DFT results

HfTiC2 in R-3m, (10-14) surface
functional: r2SCAN+rVV10
work function: 4.42 eV

TaRhSi in Pnma, (013) surface
functional: r2SCAN+rVV10
work function: 4.53 eV

HfNiAu in Pnma, (210) surface, no spin
functional: r2SCAN
work function: 4.34 eV

Al1 B6 Nb2 in P6/mmm, (11-21) face
functional: r2SCAN
work function: 4.52 eV

Ge1 Ru2 Ta1 in I4/mmm, (102) face
functional: r2SCAN+rVV10
work function: 4.33 eV

Ga1 Ir2 Sn2 in P6_3/mmc, (0001) face
functional: r2SCAN
work function: 4.13 eV

Br6 Cu2 Mo1 in R-3, (0001) face
functional: r2SCAN+rVV10
work function: 6.00 eV

Hf2 Ni3 Si1 in R-3m, (11-23) face, no spin
functional: r2SCAN
work function: 4.12 eV